cubic GaRu2Sc (space group No. 225) | PET-OMAD-S (machine-learned potential) | energy of formation: -0.43 eV/atom
CuPt-ordered GaAs0.5Sb0.5 | MS2 | density of states within about 0.2 eV of the Fermi level: 0.017 states/eV per atom
rhombohedral CsCaSCl (space group No. 160) | DFT (LDA) (remark: doubtful) | hole mass (harmonic mean over directions): 1.560 m_e
rhombohedral Zn4PbSeTe4 (space group No. 160) | DFT-PBEsol | mean electron mass: 0.63 m_e
ZnCdSn2O6 (space group R3) | DFT (LDA) (remark: doubtful: it includes the strain energy of another functional's geometry) | energy of formation: -1.78 eV/atom
cubic InHgI (space group No. 216) | DFT-PBEsol | energy of formation: -0.29 eV/atom
tetragonal InAuBaGe2 (space group No. 107) | MACE-MPA-0 (machine-learned potential) | shear modulus (Hill average): 18.41 GPa | Young's modulus (Hill average): 49.51 GPa | elastic constant C11: 72.20 GPa | elastic constant C12: 47.83 GPa | elastic constant C13: 39.72 GPa | elastic constant C33: 78.77 GPa
orthorhombic TaCs3Se2Po2 (space group No. 42) | DFT-HSE06 | computed smallest direct gap: 2.347 eV
In3AlAs2Sb2 (space group Cmm2), +1% uniaxial strain along [010] | SevenNet-l3i5 (machine-learned potential) (remark: without LO-TO splitting) | top optical phonon: 309 cm-1
NaGaSi (space group P63/mmc) | DFT-PBEsol | computed smallest direct gap: 0.575 eV
rhombohedral MoGeO2 (space group No. 166) | SevenNet-0 (machine-learned potential) (remark: doubtful: it relaxed to a cell whose proportions differ from the given one's by over 8%) | elastic constant C44: 33.24 GPa | Poisson's ratio (Hill average): 0.294 | longitudinal speed of sound in a polycrystal: 4.618 km/s | transverse speed of sound in a polycrystal: 2.492 km/s | elastic Debye temperature: 345.1 K
Cu6SnMoSe4S4 (space group Imm2) | PET-MAD-S 1.6 (machine-learned potential) | lowest optical phonon at the zone centre (negative if imaginary): 53.75 cm⁻¹
Na2YBiTe3Se (space group Pm) | DFT-HSE06 | computed band gap: 2.14 eV
γ-AlTi | DFT-PBEsol | resistivity times mean free path, ρλ (in the basal plane): 8.087 10⁻¹⁶ Ω m² | resistivity times mean free path, ρλ (along c): 10.15 10⁻¹⁶ Ω m²
trigonal TiNb5CN5 (space group No. 156) | DFT-PBEsol | phonon-limited resistivity at 300 K: 25.0 μΩ cm
rhombohedral Al2MgGeO6 (space group No. 146), in the unit cell of MgAl2SnO6 | DFT-r2SCAN | lowest optical phonon at the zone centre (negative if imaginary): 217.0 cm⁻¹ | mean electronic relative permittivity: 3.362 | long-wavelength refractive index (mean over directions): 1.834 | birefringence (extraordinary less ordinary index): -0.034
rhombohedral Zn4Mg3O7 (space group No. 160) | r2SCANh+SOC | computed band gap: 2.64 eV
Al4Se3STe2 (space group C2) | HISS | computed band gap: 2.19 eV
tetragonal AuNb5 (space group No. 123) | DFT (LDA) | volume: 17.1 Å³/atom
tetragonal Pd5Fe4 (space group No. 139) | DFT-r2SCAN (remark: without LO-TO splitting) | top optical phonon: 232 cm-1
Li2CdCl2Br2 (space group Cmmm) | PBEsol+D3(BJ) | mean electron mass: 0.29 m_e
tetragonal Zn2HgBeS4 (space group No. 121) | PET-OMat-S (machine-learned potential) | lowest optical phonon at the zone centre (negative if imaginary): 62.38 cm⁻¹
monoclinic Lu2Si2O7 (space group No. 12), under 4 GPa pressure | DFT-PBEsol (remark: without LO-TO splitting) | top optical phonon: 1098 cm-1
orthorhombic ordered MoGe0.5Si1.5 (space group No. 38) | DFT-HSE06 | energy of formation: -0.44 eV/atom